Simulation summary

We ran r2SCAN+rVV10 on a top Mg atom (originally bonded to 5 F) carrying 2 OH (the surface has 2 F fewer) on (110) surface of MgF₂ (A = 1.58 nm² per surface cell) and found that its Bader charge of the Mg atom is 1.78 e, its total Bader charge of the ligands is -1.71 e, its outward displacement of the Mg atom is 0.06 Å, its length of the Mg atom's shortest bond to the surface is 1.94 Å and its number of the Mg atom's remaining bonds to the surface is 3.